DFT results

Cd2HgO3 (space group R-3m), (10-10) surface, 5.9 Å film / HSE06 (remark: doubtful: it includes the strain energy of another functional's geometry) / surface energy 0.57 J/m2